Computed values

SrGa2As2O7 (space group #155)
functional: r²SCAN
formation energy: -2.01 eV per atom

InGa5N4 (indium gallium nitride) (space group #166)
functional: r²SCAN
density: 6.19 g/cm³
energy above competing phases: 249 meV/atom
cohesive energy: 3.85 eV/atom
states at Fermi level: 0.48 per eV per atom

TiMnGe (titanium manganese germanide) (space group #189)
functional: r²SCAN
net magnetic moment: 0.86 μB per atom

SrMo2O7 (strontium molybdenum oxide) (space group #2)
functional: r²SCAN
volume: 14.4 Å³ per atom

GeB2Se5 (space group #20)
functional: r2SCAN+rVV10
density: 3.52 g/cm³
energy above competing phases: 106 meV/atom
cohesive energy: 3.90 eV/atom

LiCd2AuS4 (lithium cadmium gold sulfide) (space group #65)
functional: HSE06
theoretical least direct gap: 1.22 eV

Ni2SiO5 (space group #12)
functional: HSE06
theoretical least direct gap: 1.32 eV
density: 4.27 g/cm³

Ti2O3 (titanium oxide) (space group #63)
functional: r2SCAN+U
density: 4.36 g/cm³
measured: Ti2O3 (corundum, R-3c): density 4.49 g/cm³

LiMnMoO4F (space group #15)
functional: r²SCAN
largest atomic moment: 3.99 μB
magnetisation: 0.00 T
lead of parallel spins over the best other order: -8 meV per magnetic atom

CoGaGe2 (space group P-3m1)
functional: r2SCAN, harmonic
lowest optical phonon at Γ (negative if imaginary) by r2SCAN: 62 cm⁻¹
highest phonon at Γ without the LO shift by r2SCAN: 280 cm⁻¹
lowest phonon among the waves that double the cell (negative if imaginary) by r2SCAN: 38 cm⁻¹
most imaginary phonon (negative, or 0 if there is none) by r2SCAN: 0 cm⁻¹
top of the phonon spectrum by r2SCAN: 297 cm⁻¹
mean phonon frequency by r2SCAN: 178 cm⁻¹

Mn2Ga6P (manganese gallium phosphide) (space group #166)
functional: r²SCAN
net magnetic moment: 0.00 μB per atom

L10 NiPd (space group P4/mmm), double counting: fixed, bands: r2scan, kelvin: 600
functional: r2SCAN+DMFT at 600 K with a fixed double counting, paramagnetic
paramagnet's gap by DMFT: 0.0 eV
paramagnet's largest lasting local moment along one axis by DMFT: 0.52 μB
largest instantaneous local moment along one axis by DMFT: 1.04 μB